DFT results

perovskite SrTiO3:Ca (4 Ca_Sr per 8 f.u.), one quasi-random cell, (001) film clamped to the lattice of SrRuO3, space group Pm, pseudocubic axes a ≤ b | PBEsol on r2SCAN+rVV10 geometries (remark: not checked against measurements; for one orientation of the dopants) | mean Born effective charge of Ti along a 5.78 e | mean Born effective charge of Ti along b 6.42 e | mean Born effective charge of Ti along c 6.83 e | mean Born effective charge of O along a -2.78 e | mean Born effective charge of O along b -2.99 e | mean Born effective charge of O along c -3.12 e